Computed values

formula; symmetry; case; functional; remark; ²⁷Al Fermi contact coupling A_iso [MHz]; ²⁷Al anisotropic hyperfine constant b (A∥ = a + 2b) [MHz]
α-Al2O3; R-3c; interstitial Rh, charge 0, spin 1/2, about C1 symmetry, nucleus: Al with 5 O at 1.78 to 2.20 Å and 1 Rh at 2.16 Å, 2.16 Å from the atom with the most spin; HSE06; the isotropic part lacks core polarization; -69.7; -1.20
AlN; -; Va_Al-Hf_Al, charge +1, spin 3/2, about Cs symmetry, nucleus: Al with 4 N at 1.87 to 1.89 Å, 1.89 Å from the atom with the most spin, mean of 2 alike; DD-PBE0 on HSE06 geometries; "the ground state is unsure; the isotropic part lacks core polarization"; -8.40; 0.47